Q: What does r²SCAN give for SrLaPt10 (space group Pmmm)?
A: The resistivity × MFP, worst axis is 15.0 ×10⁻¹⁶ Ω m².

Q: What does r2SCAN+rVV10 give for RaYbAgSe3 (space group Cmcm, #63)?
A: The mean net atomic charge of Ag from Bader analysis is 0.15 e, the mean net atomic charge of Ra from Bader analysis is 1.49 e, the mean net atomic charge of Yb from Bader analysis is 1.74 e and the mean net atomic charge of Se from Bader analysis is -1.13 e.

Task: estimate the r2SCAN shifted to the HSE06 gap result for FrSc5S8 (space group C2/m, #12).
Answer: refractive index at 589 nm at 21° to the c axis 2.55, refractive index for 589 nm light polarised at an angle of 36° to the a-axis 2.64 and refractive index at 589 nm for light polarized along b 2.71

Q: What does r²SCAN give for TaNbIr2Sn2 (space group Pm, #6)?
A: The mean net atomic charge of Ta from Bader analysis is 1.51 e, the mean net atomic charge of Nb from Bader analysis is 1.40 e, the mean net atomic charge of Ir from Bader analysis is -1.84 e and the mean net atomic charge of Sn from Bader analysis is 0.39 e.

Task: estimate the r2SCAN+U result for Ba3Mn2PtO9 (space group R-3m, #166).
Answer: unsigned on-site spin magnetic moment (Mn, w/ SOC) 2.59 μB

Q: What does r²SCAN give for potassium aluminum molybdate (space group P-3m1, #164)?
A: The me* is 6.50 m_e.

Q: What does r²SCAN give for La2Mo2Ge2C (space group C2/m, #12)?
A: The La 5d orbital occupancy per atom is 2.1, the La 4f orbital occupancy per atom is 0.2, the lanthanum 4f band centre (filled states only, Fermi level at zero) is -1.85 eV, the Mo 4d orbital occupancy per atom is 5.2, the molybdenum 4d band centre (filled states only, Fermi level at zero) is -2.35 eV and the Ge 4s orbital occupancy per atom is 1.3.

Task: estimate the r²SCAN result for MgNi4B (space group P6/mmm).
Answer: width of the energy range where the principal components of Re ε differ in sign 0.00 eV and mean imaginary part of the interband dielectric function from 800 to 2500 nm 43